Simulation summary

According to r²SCAN, Ta5Nb6Sb (space group Immm) has a calculated energy gap of 0.0 eV.

At the r2SCAN+rVV10 level, orthorhombic manganese diselenide (MnSe$_{2}$) (space group Cmce) shows a magnetization of 0.55 T and an electron spin polarisation at ε$_{F}$ of 83 %. When MnSe2 (P-3m1) is measured, the saturation moment per atom is 1.3 μB (monolayer, film, approximate, MBE-grown on GaSe-seeded GaAs).

At the r2SCAN+rVV10 level, tetragonal Ba$_{2}$InBi$_{2}$ (space group P4/mbm) shows a σ$_{abs}$/V for a small spherical nanoparticle in water at λ = 400–700 nm of 13 μm²/μm³ and a σ$_{abs}$/V for a small spherical nanoparticle in water at λ = 700–1350 nm of 8.0 μm²/μm³.

According to r2SCAN+rVV10, monoclinic C$_{6}$H$_{16}$Cl$_{6}$HfN$_{2}$S$_{2}$ (space group P2$_{1}$/c) has a formation energy relative to the convex hull of 133 meV/atom, a cohesive energy per atom of 4.00 eV per atom, a mass density of 2.20 g/cm³ and a formation energy with SOC of -0.552 eV per atom.

According to r²SCAN, cubic Mg$_{13}$Al$_{14}$ (space group Im$\bar{3}$m) has a R at λ = 450 nm of 90 %, a R at λ = 550 nm of 89 %, a R at λ = 633 nm of 89 % and a R at λ = 650 nm of 89 %.

At the r²SCAN level, orthorhombic Nb$_{2}$Ni$_{2}$Sn (space group Cmmm) shows a R at λ = 450 nm of 55 %, a R at λ = 550 nm of 55 %, a R at λ = 633 nm of 56 % and a R at λ = 650 nm of 56 %.

At the r²SCAN level, cubic Ba$_{4}$CaNb$_{3}$O$_{12}$ (space group Im$\bar{3}$m) shows a mean net atomic charge of Ba from Bader analysis of 1.59 e, a mean net atomic charge of Ca from Bader analysis of 1.54 e, a mean net atomic charge of Nb from Bader analysis of 2.71 e and a mean net atomic charge of O from Bader analysis of -1.34 e.

At the r²SCAN level, monoclinic Hf$_{2}$V$_{4}$Al$_{3}$C$_{3}$ (space group C2/c) shows a Drude plasma energy ħΩ_p of 2.12 eV, a v$_{F}$,rms of 2.15 ×10⁵ m/s, a resistivity–mean free path product (ρλ) of 25.8 ×10⁻¹⁶ Ω m², a plasma frequency along the direction where it is lowest of 1.72 eV, a max. plasma freq. of 2.48 eV and a resistivity–mean free path product along the best axis of 19.8 ×10⁻¹⁶ Ω m².

According to r²SCAN, tetragonal Sc$_{2}$Mg$_{2}$Ag$_{2}$AuIn (space group P$\bar{4}$m2) has a R at λ = 450 nm of 36 %, a R at λ = 550 nm of 44 %, a R at λ = 633 nm of 54 % and a R at λ = 650 nm of 56 %.

According to r2SCAN shifted to the HSE06 gap, AgCu₂RuF₈ (space group P1̄) has a zero-frequency electronic refractive index of 2.15, a high-frequency dielectric constant ε$_{∞}$ of 4.63, an index of refraction n for 589 nm light of 3.51, a long-wavelength Δn of 0.612, a birefringence Δn at 589 nm of 2.447 and a direct absorption onset at α = 1 μm⁻¹ of 2.06 eV.

According to r²SCAN, BaCoAl4Si2 (space group P4/mmm) has a Si 3p orbital occupancy per atom of 3.2 and an occupied Si 3p band centre relative to E$_{F}$ of -3.23 eV.

At the r2SCAN+U level, monoclinic SrCaNiWO$_{6}$ (space group Pc) shows an average spin moment m$_{s}$ per Ni site including the moments it induces of 2 μB.